First-principles data

At the PBEsol level, Sc2In3Ga3N8 (space group P3m1) shows a m_h* (harmonic average over directions) of 0.404 m_0, a shear modulus (VRH average) of 60.94 GPa, an E_VRH of 161.3 GPa, an elastic constant C11 of 239.8 GPa and an elastic constant C12 of 109.8 GPa. According to optB88-vdW, Mg2Pb3S3Se2 (space group R-3m) has a m_h* (harmonic average over directions) of 0.252 m_0. According to HSE06, TaW3Mo4 (space group Pmmm) (remark: without LO-TO splitting) has a highest Γ-point phonon frequency of 274 1/cm. At the r2SCAN+SOC level, Ba2ZnIn3 (space group Cm) shows an atomic volume of 31 Å^3/atom. According to SevenNet-l3i5+D3(BJ) (machine-learned potential), HfPtO4 (space group I41md) has a formation enthalpy of -2.0 eV atom⁻¹. At the SCAN+rVV10 level, ordered CdS0.8Te0.2 (space group R3m) shows a formation enthalpy of -0.7 eV atom⁻¹. At the r2SCAN level, Ir2CoNi (space group I-4m2) shows a calculated band gap of 0.0 eV. According to MACE-MPA-0 (machine-learned potential), YNi4Si (space group Cmmm) has an atomic volume of 14 Å^3/atom. According to PBEsol, Nb5Al3 (space group Cmmm) (remark: without LO-TO splitting) has a highest Γ-point phonon frequency of 332 1/cm. According to PBEsol, TaIr2Ni (space group P4/mmm) has a bulk elastic modulus of 313 GPa. According to PET-OMat-S (machine-learned potential), Zr5Ru (space group Cmmm) (cell parameters taken from Nb5Ru) (remark: without LO-TO splitting) has a highest Γ-point phonon frequency of 256 1/cm. According to r2SCAN, ordered Sn0.25Si0.75 (space group P-3m1) (P = 1.5 GPa) (remark: doubtful: the gap is so narrow that the bands may be crossed or inverted) has a calculated minimum direct energy gap of 0.327 eV. At the HSE06 level, Au2AgIn2Sn (space group P-4m2) (-2.25% (001) biaxial strain) shows a lowest zone-centre optic mode frequency (negative when imaginary) of 41.71 1/cm. At the PBEsol level, Ti3Sn (space group Pm-3m) (uniaxial strain ε = -0.5% along [111]) (remark: without LO-TO splitting) shows a highest Γ-point phonon frequency of 249 1/cm. At the r2SCAN level, RbAlSbH (space group R3m) shows a lattice parameter a of 4.400 Å, a c-axis lattice parameter of 19.81 Å, a ρ of 3.528 g/cm³ and an average nearest-neighbour interatomic distance of 2.215 Å. At the r2SCAN level, Sr2OS (space group R-3m) shows a formation enthalpy of -2.6 eV atom⁻¹.